Simulation summary

formula; space group; system; functional; remark; result
As2Se3; No. 12; Zn interstitial; DD-RSH-CAM; "a further charge may be stable; a lower state may be missing; this method missed its lab check"; "highest stable charge state 2 e; minimum stable charge q_min 0.00 e"
gas-phase reaction BiH2(OH) → BiH2 + OH; -; -; ωB97M-V//PBE0-D3(BJ); not checked against measurements; "BDE at 298 K 276.8 kJ mol⁻¹; ΔG_r at 298 K and 1 bar 235 kJ mol⁻¹; ΔG_r at 500 K and 1 bar 206 kJ mol⁻¹; ΔG_r at 700 K and 1 bar 178 kJ mol⁻¹"
wurtzite-type Al0.67Sc0.33N with lanthanum substituted on 8.33% of the cation sites; -; σ = 0, Al28Sc16La4N48 SQS (one configuration), homogeneous P reversal, wurtzite → h-BN-like → inverted wurtzite; r2SCAN; "the same calculation in r2SCAN+rVV10 missed its lab check; real films switch at far lower fields"; "forward intrinsic coercive field (maximum-slope estimate from the switching path) 20.6 MV/cm; E_c,int from the path's maximum slope, backward direction 21.7 MV/cm"
clean molybdenum (110) surface; -; "reaction Mo(NMe2)4 → C8H23MoN4* + H* (by C-H scission; Mo(NMe2)4 = tetrakis(dimethylamido)molybdenum) at a full inhibitor layer of aniline (bound by aniline → C6H6N* + ½ H2; 2.6 per nm²), less one molecule per cell,, A = 1.54 nm², P = 10 Pa"; transition-state theory on rev-vdW-DF2//r2SCAN+rVV10; "not checked against measurements; its electronic state is in doubt; with estimated vibrations"; log10[k(250 °C)/s⁻¹] for the adsorbed precursor state reacting 4.9
[Co(C2H3N4)(H2O)5]+ in water; -; "octahedral, quartet, ligand bound by 1 ring N; ligand, in any protonation state: 3-amino-1,2,4-triazole"; ωB97M-V/SMD//B3LYP-D4 with no outer waters; -; "HOMO eigenvalue -9.173 eV; E_LUMO (possibly a diffuse state) 0.509 eV; continuum-model energy of solvation -334.9 kJ mol⁻¹; dipole moment μ about the centre of mass 11.51 D"
the gas-phase reaction Pt(CO)3(SMe2) → Pt(CO)2(SMe2) + CO; -; -; a collision-limit estimate on CCSD(T)//PBE0-D3(BJ); not checked against measurements; "maximum possible log10 k∞ at 200 °C, k∞ in s⁻¹ 12.0; maximum possible log10 k∞ at 300 °C, k∞ in s⁻¹ 13.0"
the aqueous cleavage of the Si-Sn bond of Si(OH)3-SnH3 (a cluster model of SiGeSn) by HF2⁻; -; 3 further explicit waters, etchant at 1 mol/L, associative path; ωB97M-V/SMD//B3LYP-D4; "this method missed its lab check; the change with temperature is unreliable"; "activation free energy at 80 °C (largest rise from the reactants or any earlier minimum) 49.6 kJ mol⁻¹; log₁₀(k_TST/s⁻¹) per bond (80 °C, [etchant] = 1 M) 5.5"
the aqueous reaction Si(NH2)3(NHSiH3) + H3PO4 → NH3 + Si(NH2)2(NHSiH3)(OP(O)(OH)2); -; undissociated molecules at 1 mol/L in pure water, no explicit solvent; PBE0-D3(BJ)/SMD//B3LYP-D4; checked against only a few measurements; ΔG of reaction (25 °C) -80.9 kJ mol⁻¹
Rh(C2H5)(CO)2* fragmentation step giving Rh(CO)2* + C2H5* on an Rh(111) slab; -; -; optB88-vdW//rev-vdW-DF2; the same calculation in rev-vdW-DF2 missed its lab check; activation energy from the adsorbed reactant 0.45 eV
bare CoSi2(111), ending in a Si-Co-Si trilayer; -; "surface Co atom (bonded to 7 Si, and to B of the adsorbate; 0.4 Å below the adsorbate-free surface's top heavy atom) beside reacted BF3 (split into BF2 (on Co) and F (on Si)), coverage 0.91 per nm²"; RPBE ΔSCF on r2SCAN+rVV10 geometries; "its lab check passed, but had no case like this; its calibration, in a metal, may not carry over; other products may be lower"; Co 2p3/2 binding energy (referenced to the Fermi level, calibrated to one measured line) 778.63 eV
the gas-phase dissociation SiHCl2 → SiHCl + Cl; -; -; ωB97M-V//ωB97X-D3(BJ); not checked against measurements; ΔE_diss(0 K) 3.25 eV
the gas-phase reaction [In(NCO)3]2 → 2 In(NCO)3; -; -; a collision-limit estimate on r2SCAN-D4//PBE0-D3(BJ); not checked against measurements; "maximum possible log10 k∞ at 200 °C, k∞ in s⁻¹ -0.5; maximum possible log10 k∞ at 300 °C, k∞ in s⁻¹ 2.8; maximum possible log10 k∞ at 400 °C, k∞ in s⁻¹ 5.2"
amorphous InGaZnO4 quenched at 3 K/ps; -; "Zn atom (bonded to 4 O; 3.59 Å from the defect) at an O vacancy holding two H (charge +2; as one H on metal and a hydroxyl; the missing O was bonded to 3 Ga; nearest metals Ga at 1.6 Å, Ga at 2.1 Å, Ga at 2.7 Å, Ga at 2.9 Å and In at 3.4 Å)"; LAK on r2SCAN geometries; "such values missed their lab check; a learned potential made the glass; includes a lasting rearrangement of the glass"; electric quadrupole interaction constant C_Q(⁶⁷Zn) 13.9 MHz
HfSiO4; No. 141; H–F defect pair (H_i–F_O), charge state 0, C1 symmetry; HSE06 at r2SCAN's lattice; -; "defect bond length d_H-Si from a single-k-point calculation in the 96-site supercell 1.452 Å; defect bond length d_F-H from a single-k-point calculation in the 96-site supercell 2.011 Å"
otherwise H-covered Ge(110); -; band of the rock of SiH3 bonded to Ge (2 modes per cell) at the reacting site after the step SiH4(g) → SiH3* + H* (at two bonded surface atoms (bare Ge and bare Ge)), 1.4 nm² cell; rev-vdW-DF2; the product may have lower forms; intensity-weighted band center in the harmonic approximation 481 cm⁻¹
O-deficient, Yb-doped monoclinic ZrO2 (P21/c), 12.5% of cation sites holding Yb and 3.12% of O sites empty for charge neutrality; -; fully relaxed, single Zr28Yb4O62 SQS; LDA; not checked against measurements; ⟨ε_∞⟩ 5.11
hafnium–lead neutral-atom pair in isolation; -; positive sign corresponds to δ+ on Pb, lowest electronic state obtained; scalar-relativistic r2SCAN; -; "electric dipole moment μ(r = 1 Å) -5.83 D; electric dipole moment μ(r = 1.1 Å) -6.17 D; electric dipole moment μ(r = 1.2 Å) -1.70 D; electric dipole moment μ(r = 1.3 Å) -3.81 D; electric dipole moment μ(r = 1.4 Å) -3.79 D; electric dipole moment μ(r = 1.5 Å) -3.56 D"
amorphous Al2O3 with 7.2 OH/nm²; -; "Mo(CO)6 adsorbed on a full inhibitor layer of butyl(dimethylamino)dimethylsilane (bound by SiMe2(nBu)(NMe2) + H* → SiC6H15* + C2H7N; 2.7 per nm²), supercell area of 1.11 nm²"; r2SCAN+rVV10; "not checked against measurements; one patch of a glass that a learned potential made; the slab has a lower form"; molecular ΔE_ads (negative for binding) -0.48 eV
clean tungsten (110) surface; -; "reaction HfI4 → HfI3* + I* at a full inhibitor layer of pyridine (bound by pyridine → C5H4N* + ½ H2; 4.7 per nm²), less one molecule per cell,, A = 1.48 nm², P = 10 Pa"; transition-state theory on optB88-vdW//r2SCAN+rVV10; "not checked against measurements; from a constrained structure, not a true saddle; the inhibitors move aside, over an unknown barrier; the rate leaves out the wait in a deeper state, so may be far too fast; the top may be a constrained point on the way into the layer; with estimated vibrations"; "log10 of the net rate per site in s⁻¹ at 150 °C, for this reaction in the absence of competing ones 4.0; log10 of the net rate per site in s⁻¹ at 250 °C, for this reaction in the absence of competing ones 3.3; log10 of the net rate per site in s⁻¹ at 350 °C, for this reaction in the absence of competing ones 0.7"
amorphous WO3 slab with a surface OH density of 4.1 per nm², modeling the native oxide on tungsten; -; "tetrakis(dimethylamido)hafnium adsorbed on a full inhibitor layer of (dimethylamino)trimethylsilane (bound by SiMe3(NMe2) + H* → SiC3H9* + C2H7N; 2.7 per nm²), supercell area of 1.46 nm²"; transition-state theory on HSE06-D3(BJ)//r2SCAN+rVV10; "not checked against measurements; one patch of a glass that a learned potential made; with estimated vibrations"; "log10 k_des (k_des in s⁻¹) for desorption of the intact molecule at 150 °C 11.4; log10 k_des (k_des in s⁻¹) for desorption of the intact molecule at 250 °C 12.9"
polar orthorhombic (Pca21) ZrO2 with Mg on 3.12% of the cation sites and compensating vacancies on 1.56% of the O sites; -; (111) film at +1% biaxial strain, one quasi-random Zr31MgO63 cell, uniform polarization reversal with the polar and spacer layers swapping roles; PBEsol; "the same calculation in r2SCAN+rVV10 missed its lab check; real films switch at far lower fields"; "forward intrinsic coercive field (maximum-slope estimate from the switching path) 8.1 MV/cm; E_c,int from the path's maximum slope, backward direction 6.8 MV/cm"
gas-phase dissociative ionization e⁻ + Ta(tBu)Cl4 → TaCl4⁺ + tBu + 2 e⁻; -; -; PBE0-D3(BJ)//ωB97X-D3(BJ); not checked against measurements; reaction threshold energy from thermochemistry at 0 K 8.93 eV
Hf0.5Zr0.5O2:Ge (Pca2₁, Ge on 6.25% of cation sites); -; stress-free, one Hf15Zr15Ge2O64 SQS, homogeneous ferroelectric reversal along the tetragonal-mediated path; LDA; "the same calculation in r2SCAN+rVV10 missed its lab check; real films switch at far lower fields"; "forward intrinsic coercive field (maximum-slope estimate from the switching path) 10.0 MV/cm; E_c,int from the path's maximum slope, backward direction 9.1 MV/cm"
Ir(111)-(2×2)-O (θ = 1/4, fcc sites); -; "surface O atom (bonded to Ir, and to C of the adsorbate; 0.8 Å above the adsorbate-free surface's top heavy atom) beside intact adsorbed hexafluoroacetylacetone (enol), surface coverage 0.98 nm⁻²"; r2SCAN on r2SCAN+rVV10 geometries; a bond of the surface opens; "ground-state partial charge on O from Bader analysis -1.09 e; net Bader charge of the core-ionized oxygen atom, core-hole charge included -0.70 e"